DFT results

1. monoclinic ordered Sc0.125Al0.875N (Cm, no. 8), K interstitial (K_i), atomically ordered alloy: hybrid DFT (HSE06) (remark: the guest may have taken a host atom's site; this charge state isn't settled) shortest K–N separation, defect charge -3 2.33 Å